Nb2WC2 (niobium tungsten carbide) (R3m, #160); PET-OMat-S (machine-learned potential); single-crystal elastic constant C44 113.7 GPa; polycrystalline Poisson's ratio ν (Hill average) 0.297; isotropic aggregate VP 6.422 km s⁻¹; shear sound speed (polycrystalline) 3.453 km s⁻¹; Debye temperature (elastic) 492.3 K
Ti3WAl4 (C2); GGA-PBEsol; E_f -0.24 eV/atom
Pt3Pd intermetallic (I4/mmm, #139); SCAN; density of electronic states g(E) within roughly 0.2 eV on either side of the Fermi level 1.667 states/eV per atom; Fermi velocity averaged over the Fermi surface 3.258 10⁵ m/s
NaGaO2 (sodium metagallate) (R-3m, #166), under biaxial strain of +3% in the (0001) plane; vdW-DF3-opt2 (remark: doubtful); lowest zone-center optical phonon frequency (negative if imaginary) 156.4 cm-1
B2NAs (P-4m2, #115), pressurized to 2.5 GPa; r²SCAN; dilatation ΔV/V -1.181 %
KBrF2 (R-3m, #166); GGA-PBEsol; static dielectric constant 5.3
Ta2Co intermetallic (I4/mcm, #140), under biaxial strain of -2% in the (110) plane; HSE (remark: doubtful: the average over energy may be far from the value at the Fermi level itself, and can even change the other way); density of electronic states g(E) within roughly 0.2 eV on either side of the Fermi level 0.595 states/eV per atom
AgBa2TlI6 (R3); PET-MAD-S 1.6 (machine-learned potential); G_VRH 3.75 GPa; Hill Young's modulus EH 10.47 GPa; single-crystal elastic constant C11 21.09 GPa; single-crystal elastic constant C12 15.47 GPa; single-crystal elastic constant C13 14.93 GPa; single-crystal elastic constant C33 20.10 GPa